First-principles data

a shorted metal-ferroelectric-metal structure of Pca2_1 Hf₀.₅Zr₀.₅O₂(001) with O-terminated RuO₂(100) as top and bottom electrodes (8 cation planes thick, ordered alloy, rutile RuO2 strained to fit the film, abrupt single-domain model, polarization counted from cubic fluorite, with 1/2 O added and 1/2 H added for each outermost cation at its top interface) was studied in r2SCAN+rVV10 (remark: not checked against measurements; sensitive to spin; such voltages were far off in lab checks, mostly with the wrong sign), where its built-in voltage (top electron barrier minus bottom, at zero displacement field) equals 1.16 V.